Simulation summary

Formula  Symmetry  Theory  Remark  Mixing energy relative to CdZnSn<sub>2</sub>O<sub>6</sub> and CdZnGe<sub>2</sub>O<sub>6</sub> in the R3 structure [meV atom⁻¹]
ordered Cd<sub>0.5</sub>Zn<sub>0.5</sub>Sn<sub>0.25</sub>Ge<sub>0.75</sub>O<sub>3</sub>  No. 146  HSE06 hybrid DFT  doubtful: it includes the strain energy of another functional's geometry  12.48